Within HSE06 hybrid DFT, the C–La complex (C_O–La_Hf) in monoclinic HfO2 (P21/c, no. 14) (3-coordinate O site, mean O–Hf bond length 2.08 Å, spin-only moments 1 μB (charge +2) and 2 μB (charge +1), charge +2 in a higher-lying local minimum) (remark: it has rearranged away from the named sites; one charge is never the lowest (negative U); the host also self-traps holes; such barriers missed their lab check, and real ones can be far lower) is found to have a Marcus-theory energy barrier to hole capture, initial charge +1 of 0.15 eV.

A Tc-for-Ti substitution (Tc_Ti) in tetragonal SrTiO3 (μ_tot(q = 0) = 3 μB, μ_tot(q = -1) = 2 μB) was studied in HISS (remark: depends on the cell's size; may include a distortion of the host itself; from an extrapolated curve; such barriers missed their lab check, and real ones can be far lower), where its Marcus-theory energy barrier to electron capture, initial charge 0 equals 0.10 eV.

The B–Si complex (B_Si–Si_N) in beta-Si3N4 (P63/m, no. 176) (N site with Si coordination number 3 and average bond distance 1.73 Å, supercell moment 1 μB for charge +1, 0 μB for charge 0) was studied in HISS (remark: the same atoms are lower as another defect; such barriers missed their lab check, and real ones can be far lower), where its Marcus-theory energy barrier to electron capture, initial charge +1 equals 2.49 eV and its Marcus-theory energy barrier to hole capture, initial charge 0 equals 0.22 eV.

A N-for-O substitution (N_O) in c-In2O3 (μ_tot(q = +5) = 0 μB, μ_tot(q = +4) = 1 μB) was studied in r2SCAN meta-GGA (remark: it has rearranged away from the named sites; an unsure charge correction; one charge would lose its carrier to a band; the same atoms are lower as another defect; the host also self-traps holes; from an extrapolated curve; such barriers missed their lab check, and real ones can be far lower), where its Marcus-theory energy barrier to hole capture, initial charge +4 equals 0.67 eV.

The Zn–H complex (Zn_Al–H_i) in wurtzite AlN (μ_tot(q = +1) = 1 μB, μ_tot(q = 0) = 0 μB) was studied in HSE06 hybrid DFT (remark: from an extrapolated curve; such barriers missed their lab check, and real ones can be far lower), where its Marcus-theory energy barrier to hole capture, initial charge 0 equals 0.09 eV.

Within HISS, the S–vacancy complex (S_O–V_Ga) in monoclinic Ga2O3 (4 O around the Ga site (mean 1.84 Å) and 3 Ga around the O site (mean 1.87 Å), M = 1 μ_B for charge 0, 0 μ_B for charge -1) (remark: the same atoms are lower as another defect; the host also self-traps holes; such barriers missed their lab check, and real ones can be far lower) is found to have a Marcus-theory energy barrier to hole capture, initial charge -1 of 0.85 eV.

A Tc-for-Mg substitution (Tc_Mg) in periclase (MgO) (μ_tot(q = +3) = 2 μB, μ_tot(q = +2) = 3 μB) was studied in r2SCAN meta-GGA (remark: one charge would lose its carrier to a band; from an extrapolated curve; such barriers missed their lab check, and real ones can be far lower), where its Marcus-theory energy barrier to hole capture, initial charge +2 equals 0.47 eV.

A Re-for-Ti substitution (Re_Ti) in rutile (TiO2) (net magnetization 2 μB (q = +1), 3 μB (q = 0), metastable geometry for q = +1) was studied in DD-r²SCAN (remark: the carrier changes its orbital on the way; depends on the cell's size; such barriers missed their lab check, and real ones can be far lower), where its Marcus-theory energy barrier to electron capture, initial charge +1 equals 0.04 eV.

The F–H complex (F_O–H_i) in corundum (Al2O3) (net magnetization 0 μB (q = +2), 1 μB (q = +1), metastable geometry for q = +2) was studied in HISS (remark: one charge is never the lowest (negative U); the pair isn't bound at some charges; other motions may carry the capture; one vibration describes it poorly; from an extrapolated curve; such barriers missed their lab check, and real ones can be far lower), where its Marcus-theory energy barrier to hole capture, initial charge +1 equals 0.15 eV.

The Bi–C complex (Bi_Si–C_i) in diamond cubic Si (Fd-3m, no. 227) (net magnetization 0 μB (q = +1), 1 μB (q = 0), metastable geometry for q = 0) was studied in r2SCAN meta-GGA (remark: other motions may carry the capture; such barriers missed their lab check, and real ones can be far lower), where its Marcus-theory energy barrier to electron capture, initial charge +1 equals 0.21 eV.

The P–vacancy complex (P_N–V_N) in wurtzite GaN (P63mc, no. 186) (net magnetization 0 μB (q = +1), 1 μB (q = 0), metastable geometry for q = +1) was studied in HISS (remark: such barriers missed their lab check, and real ones can be far lower), where its Marcus-theory energy barrier to electron capture, initial charge +1 equals 0.00 eV, its classical barrier for hole capture at charge state 0 (configuration-coordinate diagram) equals 1.98 eV and its Marcus-theory energy barrier to hole capture, initial charge 0 equals 1.60 eV.

Within HSE06 hybrid DFT, the Sc–C complex (Sc_Si–C_i) in 4H-SiC (k configuration on the Si sublattice, M(q = +1) = 0 μ_B, M(q = 0) = 1 μ_B) (remark: such barriers missed their lab check, and real ones can be far lower) is found to have a Marcus-theory energy barrier to electron capture, initial charge +1 of 0.24 eV and a Marcus-theory energy barrier to hole capture, initial charge 0 of 0.26 eV.

Within HISS, the S–Zr complex (S_O–Zr_Si) in alpha-quartz SiO2 (net magnetization 0 μB (q = +2), 1 μB (q = +1), metastable geometry for q = +1) (remark: it has rearranged away from the named sites; a lower electronic state was found; the carrier changes its orbital on the way; one vibration describes it poorly; such barriers missed their lab check, and real ones can be far lower) is found to have a Marcus-theory energy barrier to electron capture, initial charge +2 of 0.74 eV, a classical barrier for hole capture at charge state +1 (configuration-coordinate diagram) of 0.46 eV and a Marcus-theory energy barrier to hole capture, initial charge +1 of 0.13 eV.

Within HISS, a substitutional Rh impurity (Rh_C) in C (Fd-3m, no. 227) (μ_tot(q = 0) = 1 μB, μ_tot(q = -1) = 0 μB) (remark: the spin is unsure; other motions may carry the capture; the carrier changes its orbital on the way; such barriers missed their lab check, and real ones can be far lower) is found to have a Marcus-theory energy barrier to electron capture, initial charge 0 of 0.89 eV.

The P–vacancy complex (P_Si–V_Si) in zinc-blende SiGe (atomically ordered alloy, net magnetization 1 μB/cell (q = 0), 2 μB/cell (q = -1)) was studied in DD-r²SCAN (remark: the spin is unsure; the same atoms are lower as another defect; other motions may carry the capture; such barriers missed their lab check, and real ones can be far lower), where its Marcus-theory energy barrier to electron capture, initial charge 0 equals 0.54 eV.

Si on Hf's site next to a vacancy of O in HfZrO4 (Pc) (on the O site with 2 Hf + 1 Zr neighbours at a mean 2.11 Å, net spin 0 μB at charge +2 and 1 μB at charge +1) was studied in DD-r²SCAN (remark: one charge is never the lowest (negative U); the host also self-traps holes; such barriers missed their lab check, and real ones can be far lower), where its Marcus-theory energy barrier to hole capture, initial charge +1 equals 2.11 eV.

Within DD-r²SCAN, the Sn–W complex (Sn_In–W_In) in InGaZnO4 (P2/m, no. 10) (ordered cation arrangement, In site with 6 O at 2.19 Å average plus In site with 6 O at 2.19 Å average, magnetization 1 μB in charge state +3, 2 μB in charge state +2, metastable geometry in charge state +3) (remark: the pair isn't bound at some charges; such barriers missed their lab check, and real ones can be far lower) is found to have a Marcus-theory energy barrier to electron capture, initial charge +3 of 0.03 eV and a Marcus-theory energy barrier to hole capture, initial charge +2 of 0.59 eV.

Within DD-r²SCAN, a N-for-O substitution (N_O) in A-La2O3 (net magnetization 0 μB (q = +1), 1 μB (q = 0), metastable geometry for q = 0) (remark: one charge is never the lowest (negative U); such barriers missed their lab check, and real ones can be far lower) is found to have a Marcus-theory energy barrier to electron capture, initial charge +1 of 0.00 eV.

Within DD-r²SCAN, Cu on Zn's site next to a vacancy of Zn in wurtzite ZnO (P63mc) (net spin 3 μB at charge 0 and 2 μB at charge -1) (remark: a lower electronic state was found; the carrier changes its orbital on the way; such barriers missed their lab check, and real ones can be far lower) is found to have a Marcus-theory energy barrier to electron capture, initial charge 0 of 0.41 eV and a Marcus-theory energy barrier to hole capture, initial charge -1 of 0.05 eV.